interstitial C at the coincidence interface of Al-terminated θ-CuAl2(001) with TiN(001), areal solute density 1/0.72 nm⁻², commensurate 1:4 surface cells, θ = 0°, ε(TiN) = 0.3%, 0.3% by r2SCAN (remark: not checked against measurements; an idealized interface, with no sites tried inside the TiN) → minimum segregation energy over all sites, referenced to an interstitial site in bulk CuAl2 (negative = attractive) -0.12 eV